Computed values

Task: estimate the r²SCAN result for Pb3BeO4 (space group P63).
Answer: magnetic moment per atom 0.00 Bohr magnetons per atom